crystal  symmetry  method  photon energy at which the direct absorption coefficient reaches 1 μm⁻¹ [eV]  computed onset–gap separation (E_onset − E_gap) [eV]  photon energy at which the direct absorption coefficient reaches 10 μm⁻¹ [eV]  linear absorption coefficient (direct transitions, 589 nm) [per μm]  theoretical maximum power conversion efficiency of a 0.5 μm thick solar cell from direct absorption [%]
monoclinic Li3InH6  No. 14  r2SCAN shifted to the HSE06 gap  3.99  0.34  4.65  0.00  0.0